DFT results

According to PBE, GdFe4Ga2Al6 in Immm has a calculated band-gap energy of 0.00 eV.